Calculations on a hexagonal PtSrZn(11-20) slab [P-6m2, hexagonal] (8.6 Å thin film) with optB88-vdW (remark: doubtful) yield an average DOS within approximately ±0.2 eV of the Fermi level of 0.457 states/eV per atom.
Calculations on the (010) surface of SrCaAuAl [Amm2] (6.5 Å film) with r²SCAN+SOC yield an E_vac − EF of 3.08 eV.
Calculations on a sheet of HgPF6Br with DFT-LDA (remark: doubtful) yield a CBM depth below vacuum of 7.52 eV.
With r²SCAN, we obtain for Mg substituting for Zn in Sr2Ag3Zn [Fmmm] (1 in 6) an average DOS within approximately ±0.4 eV of the Fermi level of 0.498 states/eV per atom.